{"compound": "intact Si–N bond near the interface between Si3N4 and Si(001)", "system": "1.8 Å into the amorphous Si3N4 from interface 1, total charge 0, reaction: among the atoms of Si-N + H2O, a step that breaks Si-N and O-H and forms Si-O and N-H", "method": "HSE06", "remark": "one path at one site in one model; not checked against measurements", "ΔEIS vs. neutral site + H2O(g) [eV]": 0.46, "formation energy of the final state from the neutral site and gas-phase H2O [eV]": 0.21}
{"compound": "regular network Si-O bond near the interface of a-SiO2 with an a-Al2O3 overlayer", "system": "0.4 Å into the amorphous Al2O3 from interface 1, total charge 0, reaction: Si-O + H2O → Si-OH + H-O", "method": "HSE06", "remark": "one path at one site in one model; the molecule starts bonded to another atom; not checked against measurements", "ΔEIS vs. neutral site + H2O(g) [eV]": -0.56}
{"compound": "an O vacancy near the interface of SiO2 on Si0.5Ge0.5(001) strained to Si", "system": "0.9 Å into the Si0.5Ge0.5 from interface 1, total charge 0, reaction: Si-Si + H2O → Si-OH + H-Si", "method": "RPBE", "remark": "one path at one site in one model; the bonds that change differ from those named; the reactants have a lower arrangement; not checked against measurements", "ΔEIS vs. neutral site + H2O(g) [eV]": 0.57}